Q: What does r²SCAN ΔSCF on r²SCAN+rVV10 geometries give for an F atom (bonded to C, and to Ru of the surface) of intact adsorbed CH2F2 on (2×2)-O/Ru(0001) (0.25 ML, hcp hollow) (surface concentration Γ = 0.99 nm⁻²) (remark: not checked against measurements)?
A: The F 1s BE shift (after adding the work function of the surface without adsorbates, reference: F attached to C in CH₂F₂ vapor) is -1.63 eV, the F 1s BE shift, initial-state part (adsorbate-free surface WF added, reference: F bonded to C in gas-phase CH₂F₂) is 1.33 eV and the electronic relaxation part of the work-function-corrected fluorine 1s XPS shift vs. F attached to C in CH₂F₂ vapour (Φ of the adsorbate-free surface added) is -2.96 eV.